Computed values

Calculations on CoAg2TlF8 (space group P2/m, No. 10) with r2SCAN+U yield a m*_DOS (electrons) of 26 m_0, a conduction band effective density of states N_c at 300 K of 3.4e+21 per cm³, a ΔE to next CB (same spin) of 0.20 eV, an effective mass of holes of 11 m_0, a m_dh* of 19 m_0 and a hole effective density of states (Nv) at 300 K of 2.2e+21 per cm³.

Calculations on stillwellite-type PrGeBO5 (space group P31, No. 144) with r2SCAN yield a m*_DOS (electrons) of 0.52 m_0, a conduction band effective density of states N_c at 300 K of 9.5e+18 per cm³, a CB1–CB2 separation of 1.04 eV, an effective mass of holes of 3.0 m_0, a m_dh* of 9.9 m_0 and a hole effective density of states (Nv) at 300 K of 7.8e+20 per cm³.